Computed values

ZnO, substitutional Pd on the Zn site, q = +1, S = 3/2, without phonon–carrier scattering, orientational average | HSE06 (partly with r2SCAN force constants) + T-matrix and Boltzmann transport (remark: the same calculation in r2SCAN missed its lab check on dopants that give free carriers; the defect's scattering is probably a little low; leaves out scattering by the defect's spin or reorientation) | lattice thermal conductivity at 300 K (1e17 defects/cm³) 54.1 W/(m K) | lattice thermal conductivity at 300 K (1e18 defects/cm³) 53.8 W/(m K) | lattice thermal conductivity at 300 K (1e19 defects/cm³) 51.3 W/(m K) | lattice thermal conductivity at 300 K (1e20 defects/cm³) 39.4 W/(m K) | lattice thermal conductivity at 300 K (1e21 defects/cm³) 19.6 W/(m K)
GaN, interstitial Fe, q = +1, S = 3/2, without phonon–carrier scattering, n_def = 1×10²⁰ cm⁻³ | PBEsol (partly with r2SCAN force constants) + T-matrix and Boltzmann transport (remark: the same calculation in r2SCAN missed its lab check on dopants that give free carriers; the defect's scattering is probably a little low; leaves out scattering by the defect's spin or reorientation) | lattice thermal conductivity at 300 K (perpendicular to c) 90.4 W/(m K) | lattice thermal conductivity at 300 K (along c) 82.7 W/(m K)
β-Ga2O3 (space group C2/m), substitutional Fe on the Ga site, octahedral Ga site, charge state +1, 2 unpaired electrons, no free-carrier scattering, 1×10²⁰ cm⁻³, direction-averaged | HSE06 (partly with r2SCAN force constants) + T-matrix and Boltzmann transport (remark: the same calculation in r2SCAN missed its lab check on dopants that give free carriers; the defect's scattering is probably a little low; leaves out scattering by the defect's spin or reorientation; the change in the bonds probably reaches beyond the atoms calculated) | lattice thermal conductivity at 300 K (free paths limited by boundaries to 20 nm) 5.36 W/(m K) | lattice thermal conductivity at 300 K (free paths limited by boundaries to 100 nm) 8.54 W/(m K) | lattice thermal conductivity at 300 K (free paths limited by boundaries to 1000 nm) 12.8 W/(m K)
MgO (space group Fm-3m), As on Mg's site, neutral, 1 unpaired electron | r2SCAN + T-matrix and Boltzmann transport (remark: this method missed its lab check; leaves out scattering by the defect's spin or reorientation) | lattice thermal conductivity at 300 K (1e17 defects/cm³) 53.7 W/(m K) | lattice thermal conductivity at 300 K (1e18 defects/cm³) 53.3 W/(m K) | lattice thermal conductivity at 300 K (1e19 defects/cm³) 50.0 W/(m K) | lattice thermal conductivity at 300 K (1e20 defects/cm³) 35.5 W/(m K) | lattice thermal conductivity at 300 K (1e21 defects/cm³) 14.2 W/(m K)
GaInZnO4 (space group R3m), substitutional Er on the Ga site, ordered model, charge q = 0, n_def = 1×10²⁰ cm⁻³ | HSE06 (partly with r2SCAN force constants) + T-matrix and Boltzmann transport (remark: the same calculation in r2SCAN missed its lab check; the real, disordered material conducts heat much less well) | lattice thermal conductivity at 300 K (along c) 15.5 W/(m K)
4H-SiC, substitutional Mn on the Si site, 4H, Si(k) site, charge state -1, 4 unpaired electrons, free-carrier scattering neglected, defect concentration 1 × 10²⁰ cm⁻³ | PBEsol (partly with r2SCAN force constants) + T-matrix and Boltzmann transport (remark: the same calculation in r2SCAN missed its lab check on dopants that give free carriers; the defect's scattering is probably a little low; leaves out scattering by the defect's spin or reorientation; rough, as its electronic state depends on the k-points; rough, as an atom is too loosely held to be harmonic; sensitive to a small gap between the defect's levels) | lattice thermal conductivity at 300 K (perpendicular to c) 90.0 W/(m K) | lattice thermal conductivity at 300 K (along c) 74.1 W/(m K)
bixbyite In2O3 (space group Ia-3), substitutional Mo on the In site, C2 In site, +2 charge, spin-polarized with 1 unpaired electron(s), phonon–carrier scattering neglected, defect density 1e20 cm⁻³ | r2SCAN + T-matrix and Boltzmann transport (remark: this method missed its lab check on dopants that give free carriers; the defect's scattering is probably a little low; leaves out scattering by the defect's spin or reorientation) | lattice thermal conductivity at 300 K (with only the defect's force-constant change) 12.1 W/(m K)